Computed values

[binary-encounter-Bethe (BEB) theory on G0W0 levels//ωB97X-D3(BJ)] gaseous MoCl5(AsH3), name: (arsine)pentachloromolybdenum (remark: not checked against measurements): electron-impact ionization rate coefficient (Maxwellian electrons, kT = 2 eV) = 7e-16 m³/s, electron-impact ionization rate coefficient (Maxwellian electrons, kT = 3 eV) = 6.2e-15 m³/s, electron-impact ionization rate coefficient (Maxwellian electrons, kT = 5 eV) = 4.1e-14 m³/s, electron-impact ionization rate coefficient (Maxwellian electrons, kT = 10 eV) = 2.1e-13 m³/s
[HSE06] wurtzite gallium mononitride [P6_3mc], pair made of a F dopant on a N site and a Mg dopant on a Ga site, in its lowest form at each charge (remark: not checked against measurements): change in formation energy at a hydrostatic volume change of -1.5% (charge +1, Fermi level at the valence band top) = 134 meV, change in formation energy at a hydrostatic volume change of +1.5% (charge +1, Fermi level at the valence band top) = -136 meV, change in formation energy at -2% biaxial strain in the (001) plane (charge +1, Fermi level at the valence band top) = 331 meV, change in formation energy at +2% biaxial strain in the (001) plane (charge +1, Fermi level at the valence band top) = -236 meV, change in formation energy at -1% strain under uniaxial stress along [100] in the most favourable orientation (charge +1, Fermi level at the valence band top) = 90 meV, change in formation energy at +1% strain under uniaxial stress along [100] in the most favourable orientation (charge +1, Fermi level at the valence band top) = -37 meV
[DLPNO-CCSD(T)/CBS//B3LYP-D4 plus ωB97M-V/SMD solvation with no outer waters] Zr(OH)4(H2O)2 + C6H5NO2 = Zr(C6H4NO2)(OH)3(H2O) + 2 H2O (aqueous), ligand, in any protonation state: picolinate (remark: not checked against measurements, and ωB97M-V/SMD's mean absolute error on binding constants is 9.3 log units): log10 of the equilibrium constant at 25 °C = 10.6
[r²SCAN+rVV10] amorphous SnO2 network, one N2 molecule (remark: not checked against measurements; a learned potential made the glass; for the intact gas, which may also react with the glass; in some cells a lower path may be missing, or what the saddle joins is unconfirmed, or the top is approximate, as no saddle converged): barrier to permeation (highest point of the easiest path through the glass, relative to the free gas, median over 5 cells) = 4.81 eV, barrier to permeation with zero-point energy (highest point of the easiest path through the glass, relative to the free gas, median over 5 cells) = 4.89 eV, barrier to diffusion (highest point of the easiest path through the glass, relative to the lowest site, median over 5 cells) = 3.14 eV, barrier to diffusion with zero-point energy (highest point of the easiest path through the glass, relative to the lowest site, median over 5 cells) = 3.13 eV